Calculated properties

According to r2SCAN-L, Y₄H₁₁F (#8) has an electron band mass of 0.64 m₀.
At the DFT (r2SCAN) level, orthorhombic CdP₂ (at 3 GPa) shows an electron band mass of 0.49 m₀.
At the DFT (r2SCAN) level, In₂GaAlO₆ (#8) shows an electron band mass of 0.26 m₀.
According to rev-vdW-DF2, CsScTe₂ (#194) has an electron band mass of 0.55 m₀.
According to DFT (r2SCAN), NaInHfF6 (P312) (+3% biaxial strain in the (10-10) plane, other dimensions held) has an electron band mass of 0.76 m₀.
According to hybrid DFT (HSE06), Al₄ZrGeO₁₀ (#38) has an electron band mass of 0.52 m₀.
According to DFT (LDA), BaSrZr₃O₈ (#8) has an electron band mass of 1.69 m₀.
According to SG4, TaNbI₆Br₂ (#5) (remark: doubtful: the gap is so narrow that the bands may be inverted) has an electron band mass of 1.51 m₀.
At the DFT (r2SCAN) level, Ta₂O₅ (#139) shows an electron band mass of 0.54 m₀.
According to DFT (r2SCAN), Sr₄MgS₅ (#139) has an electron band mass of 0.45 m₀.
According to DFT (r2SCAN), Mg₃Zn₂S₂Te₃ (#44) has an electron band mass of 0.23 m₀.
At the BEEF-vdW level, MgAl2Se4 (Ima2) (C2 order) shows an electron band mass of 0.21 m₀.
According to GLLB-SC, Cu3AgTiTe4 (I222) (-1.6% biaxial strain in the (001) plane) has an electron band mass of 0.77 m₀.
At the HSE06+D3(BJ) level, C₁₆H₁₄IN₃Se₂ (#1) (remark: doubtful) shows an electron band mass of 3.23 m₀.
At the PBEsol+D3(BJ) level, BaBiAsO₆ (#149) shows an electron band mass of 0.47 m₀.
According to DFT (r2SCAN), ordered CaSe₀.₈Te₀.₂ (#87) (remark: doubtful) has an electron band mass of 0.39 m₀.
According to optB88-vdW, C7H6N4Te (P-1) has an electron band mass of 4.06 m₀.
In the lab, SiO2 (amorphous) shows an electron mass of 0.5 m_e (film, tunnelling effective mass, thermally grown thin oxide, Fowler-Nordheim tunnelling). At the DFT (PBEsol) level, beta-tridymite SiO₂ (#194) (applied [11̄00]–[0001] shear of +2.4%) shows an electron band mass of 0.58 m₀.
According to hybrid DFT (HSE06), NaMgSbCl₆ (#149) has an electron band mass of 1.03 m₀.
According to rVV10, C₂₀Cl₁₄N₄ (#2) (at 3 GPa) has an electron band mass of 1.58 m₀.
According to PBEsol+D3(BJ), HgGaBr₄ (#2) has an electron band mass of 0.94 m₀.
At the MVS level, Se₇O₆F₃₀ (#148) shows an electron band mass of 1.96 m₀.
According to hybrid DFT (HSE06), Ga₂Hf₂O₇ (#12) has an electron band mass of 0.43 m₀.
According to DFT (LDA), HfPoSe₄ (#10) (remark: doubtful) has an electron band mass of 0.23 m₀.
According to DFT (r2SCAN), Pb₃ZnSTe₃ (#160) has an electron band mass of 0.48 m₀.
At the DFT (PBEsol) level, BaAg2SiO3Se (Cmm2) (remark: doubtful: the gap is so narrow that the bands may be inverted) shows an electron band mass of 0.31 m₀.
According to WC, BaTiS4 (C2/c) (-2% biaxial strain in the (100) plane) (remark: doubtful) has an electron band mass of 2.39 m₀.
At the DFT (r2SCAN) level, Tl₂TeCl₄Br₂ (#139) shows an electron band mass of 0.51 m₀.
According to MGGAC, Rb₃NbSe₃Te (#9) has an electron band mass of 1.19 m₀.
At the rev-vdW-DF2 level, orthopyroxene MgGeO₃ shows an electron band mass of 0.37 m₀.
According to DFT (r2SCAN), Sn₄Hg₂S₃Te₃ (#6) (at 4 GPa) has an electron band mass of 0.18 m₀.
According to DFT (PBEsol), BaBi₂Sc₂O₇ (#155) has an electron band mass of 1.54 m₀.